Computed values

Q: What does hybrid DFT (HSE06) give for Pd on Zn's site in wurtzite ZnO (P63mc) (charge +1, spin 3/2, about C3v symmetry, nucleus: Zn with 4 O at 1.96 to 2.01 Å, 3.29 Å from the atom with the most spin, mean of 3 alike)?
A: The quadrupole coupling eQVzz/h of ⁶⁷Zn is 9.46 MHz, the field-gradient asymmetry η is 0.11, the net spin on the atom (in its Voronoi cell) is 0.003 electrons, the net s spin on the atom (in its PAW sphere) is -0.001 electrons and the net d spin on the atom (in its PAW sphere) is 0.004 electrons.